Calculated properties

1. zinc blende Si0.5Ge0.5, Mn(Si) center, an ordered alloy, charge -1, spin 2, about Cs symmetry, nucleus: Mn with 4 Ge at 2.46 to 2.52 Å, part of the defect and with the most spin: r2SCAN on HSE06 geometries (remark: not checked against measurements; may be spin-contaminated) C_Q(⁵⁵Mn) 54.8 MHz